Crystal; Space group; System; Method; Remark; Substitution energy [eV]
TaSiTe; P4/nmm; I substituting for Te, 1 in 8; rVV10; -; 0.25
C₃Sc₄; No. 220; sodium atom occupying a scandium lattice site, 1 out of 16; PBEsol; doubtful; 4.23
NbTi5Si6; Immm; As substituting for Si (site 1 of 3), 1 in 12; WC; doubtful: it includes the strain energy of another functional's geometry; 0.14
CaTaAs₂; R-3m; As-site Si (Si_As), 1 in 14; r2SCAN-L; doubtful: it includes the strain energy of another functional's geometry; 1.23
D022 tantalum trialuminide; -; Ta-site La (La_Ta), 1 in 9; PET-OMAD-S (machine-learned potential); -; 1.87
Hf₂ZrIr₉; P4/mmm; Hf-site Na (Na_Hf), 1 in 4; r2SCAN; -; 5.49
NiAl8; I4/mmm; Si substituting for Al (next to 11 Al and 1 Ni), 1 in 24; WC; doubtful: it includes the strain energy of another functional's geometry; 0.21
NpH₃ (neptunium trihydride); P-3m1; Np-site Sr (Sr_Np), 1 in 12; PET-OMat-S (machine-learned potential); -; -0.38
In5P3As2; C2/m; Ge substituting for P (site 2 of 2), 1 in 9; PET-OMAD-S (machine-learned potential); -; 0.56
Ru2B3; P63/mmc; Nb substituting for Ru, 1 in 16; r2SCAN+D3(BJ); -; 0.44
MgAu₂Ga; P6₃/mmc; Ga-site Al (Al_Ga), 1 in 8; HSE06; -; -0.35
Ru2Cl5Br; Amm2; Se substituting for Cl (site 1 of 3), 1 in 20; rev-vdW-DF2; doubtful: it includes the strain energy of another functional's geometry; 0.95
Ca₃MgO₄; Pmmm; Mg-site Zn (Zn_Mg), 1 in 4; PBEsol; -; 2.57
YSc₄InN₆; P3m1; Sc-site Cd (Cd_Sc) (site 3 of 4), 1 in 12; HSE06; -; 6.90
Na₂PbCdCl₆; R3; Na-site Mg (Mg_Na) (site 1 of 2), 1 in 8; r2SCAN-L; doubtful: it includes the strain energy of another functional's geometry; 1.39
Ti₂NAs; P6₃/mmc; Ti-site Bi (Bi_Ti), 1 in 16; r2SCAN; -; 7.29
Zr₃Ta₂Ge₃; P6₃/mcm; Zr-site Mn (Mn_Zr), 1 in 12; MACE-MPA-0 (machine-learned potential); -; 1.98
LuAlB2O6; R-3; N substituting for O, 1 in 24; MACE-MPA-0 (machine-learned potential); -; 4.77
Ti₄VC₂N₃; R3m; N-site S (S_N) (site 3 of 3), 1 in 12; LDA; doubtful: it includes the strain energy of another functional's geometry; 2.17
Ag₂In₂Se₃Te; C2; Te-site P (P_Te), 1 in 4; optPBE-vdW; -; 1.07
HfFe₄Al₈; I4/mmm; Al-site Pb (Pb_Al) (12-fold site), 1 in 32; MACE-MPA-0 (machine-learned potential); -; 2.76
L10 CoPt; P4/mmm; Pt-site As (As_Pt), 1 in 16; SOGGA11; -; 0.32
Cs₂AgAuCl₆; I4/mmm; Cl-site Te (Te_Cl) (next to 1 Ag), 1 in 24; PBEsol; doubtful; 2.71
Y₇Co₂Te₂; Imm2; Te-site Se (Se_Te) (8-fold site), 1 in 6; vdW-DF3-opt2; doubtful: it includes the strain energy of another functional's geometry; -0.65
MgNbIrNi; F-43m; Ir-site Co (Co_Ir), 1 in 8; HSE06; -; 2.10
Ta₅Si₃ (pentatantalum trisilicide); Fmmm; Si-site Al (Al_Si) (10-fold site), 1 in 12; r2SCAN+SOC; doubtful: it includes the strain energy of another functional's geometry; 0.55
IrNiGe₂Si₂; R-3m; Ge-site Bi (Bi_Ge), 1 in 8; BLYP; doubtful: it includes the strain energy of another functional's geometry; 1.38
tetragonal Ba₂CaReO₆; -; Re-site vanadium, 1 in 4; HSE06; doubtful: it includes the strain energy of another functional's geometry; -3.37
B₂BiFO₄; No. 145; zinc atom occupying a boron lattice site (next to 1 F and 3 O), 1 out of 6; SevenNet-l3i5+D3(BJ) (machine-learned potential); -; 4.72
YSc₅AlN₇; Cm; N-site C (C_N) (site 2 of 7), 1 in 14; SevenNet-0 (machine-learned potential); -; 2.91
MgSiO3 post-perovskite; Cmcm; Ta substituting for Mg, 1 in 12; PBEsol; -; 6.44
VMoC; Pca21; B substituting for C, 1 in 8; r2SCAN; -; 0.50